Computed values

Calculations on La2AgZn3 (Fmmm) with DFT (r2SCAN) yield an interband contribution to ε2 at 0.5 eV of 87, an interband contribution to ε2 at 0.75 eV of 46, an interband contribution to ε2 at 1 eV of 39, an interband contribution to ε2 at 1.25 eV of 33, an interband contribution to ε2 at 1.5 eV of 26 and an interband contribution to ε2 at 2 eV of 14. With DFT (r2SCAN), we obtain for Ni3 Pd1 Si4 (#11) an interband contribution to ε2 at 3 eV of 14 and an interband contribution to ε2 at 5 eV of 12. With DFT (r2SCAN), we obtain for Co3Ge2 (P-6m2) an interband contribution to ε2 at 0.5 eV of 34, an interband contribution to ε2 at 0.75 eV of 43, an interband contribution to ε2 at 1 eV of 42, an interband contribution to ε2 at 1.25 eV of 28, an interband contribution to ε2 at 1.5 eV of 24 and an interband contribution to ε2 at 2 eV of 20. Calculations on Hf1 Rh2 Zr3 (#99) with DFT (r2SCAN) yield an interband contribution to ε2 at 3 eV of 16 and an interband contribution to ε2 at 5 eV of 10. With DFT (r2SCAN), we obtain for Cr1 Cu1 Ni4 (#123) an interband contribution to ε2 at 0.5 eV of 132, an interband contribution to ε2 at 0.75 eV of 79, an interband contribution to ε2 at 1 eV of 54, an interband contribution to ε2 at 1.25 eV of 40, an interband contribution to ε2 at 1.5 eV of 34 and an interband contribution to ε2 at 2 eV of 22. Calculations on Ba2 Cu2 Ga1 (#71) with DFT (r2SCAN) yield an interband contribution to ε2 at 0.5 eV of 44, an interband contribution to ε2 at 0.75 eV of 33, an interband contribution to ε2 at 1 eV of 31, an interband contribution to ε2 at 1.25 eV of 22, an interband contribution to ε2 at 1.5 eV of 22 and an interband contribution to ε2 at 2 eV of 13. Calculations on Ir2 Mg1 Rh1 (#44) with DFT (r2SCAN) yield an interband contribution to ε2 at 0.5 eV of 65, an interband contribution to ε2 at 0.75 eV of 70, an interband contribution to ε2 at 1 eV of 51, an interband contribution to ε2 at 1.25 eV of 44, an interband contribution to ε2 at 1.5 eV of 43 and an interband contribution to ε2 at 2 eV of 33. Calculations on Pd5 Sn1 Y6 (#65) with DFT (r2SCAN) yield an interband contribution to ε2 at 0.5 eV of 75, an interband contribution to ε2 at 0.75 eV of 45, an interband contribution to ε2 at 1 eV of 27, an interband contribution to ε2 at 1.25 eV of 16, an interband contribution to ε2 at 1.5 eV of 11 and an interband contribution to ε2 at 2 eV of 8.8. Calculations on HfCoSi3 (Cmmm) with DFT (r2SCAN) yield an interband contribution to ε2 at 0.5 eV of 44, an interband contribution to ε2 at 0.75 eV of 31, an interband contribution to ε2 at 1 eV of 21, an interband contribution to ε2 at 1.25 eV of 19, an interband contribution to ε2 at 1.5 eV of 15 and an interband contribution to ε2 at 2 eV of 19. With DFT (r2SCAN), we obtain for MgAu4Al3 (I4/mmm) an interband contribution to ε2 at 3 eV of 5.4 and an interband contribution to ε2 at 5 eV of 2.6. With DFT (r2SCAN), we obtain for Mg1 P3 Pt7 Sr2 (#119) an interband contribution to ε2 at 3 eV of 12 and an interband contribution to ε2 at 5 eV of 6.2. Calculations on KSr2Nb3O9 (P-3m1) with DFT (r2SCAN) yield an interband contribution to ε2 at 3 eV of 0.02 and an interband contribution to ε2 at 5 eV of 3.9.